## Sr₂IrZn₃Sn₄ (P4̄m2)
DFT-r2SCAN results
colour CIELAB (L*): 80
colour CIELAB (a*): -4
colour CIELAB (b*): 5
colour CIELAB (C*): 7

## Rh5Ga6 (Immm)
DFT-r2SCAN results
colour CIELAB (L*): 76
colour CIELAB (a*): 6
colour CIELAB (b*): 5
colour CIELAB (C*): 8

## SrPd₃Ga₉ (C2/m)
DFT-r2SCAN results
colour CIELAB (L*): 86
colour CIELAB (a*): -1
colour CIELAB (b*): 2
colour CIELAB (C*): 2

## ScTiGa₂ (P4/mmm)
DFT-r2SCAN results
colour CIELAB (L*): 74
colour CIELAB (a*): 1
colour CIELAB (b*): -3
colour CIELAB (C*): 3

## Mg₄Pd₂In₅ (P2/m)
DFT-r2SCAN results
colour CIELAB (L*): 93
colour CIELAB (a*): 0.00
colour CIELAB (b*): 2
colour CIELAB (C*): 2

## MoRh2Ir (Ama2)
DFT-r2SCAN results
colour CIELAB (L*): 85
colour CIELAB (a*): 1
colour CIELAB (b*): -3
colour CIELAB (C*): 3

## Pt4AuZn10 (R-3m)
DFT-r2SCAN results
colour CIELAB (L*): 89
colour CIELAB (a*): 0.00
colour CIELAB (b*): 7
colour CIELAB (C*): 7

## Pt12Zn3Ge (P4/mmm)
DFT-r2SCAN results
colour CIELAB (L*): 85
colour CIELAB (a*): -1
colour CIELAB (b*): 5
colour CIELAB (C*): 5